1. MgAuIn, (110) thin film, approximately 9 Å thick: HSE E_vac − E_F 4.09 eV
2. Pt12Ni3Cu (space group P4/mmm), Ag substituting for Pt (site 3 of 5), 8.33% Ag: PBEsol+DMFT maximum dynamically screened moment of a d shell in the paramagnetic state 0.470 μB, max. instantaneous d moment 1.060 μB
3. Ti6CN2O3 (space group P-1): GGA-PBEsol (remark: doubtful: it relaxed to a cell whose proportions differ from the given one's by over 8%) average DOS within approximately ±0.4 eV of the Fermi level 0.404 states/eV per atom
4. Ga₄NAs₃ (space group Amm2, no. 38): DFT-LDA average DOS within approximately ±0.4 eV of the Fermi level 0.145 states/eV per atom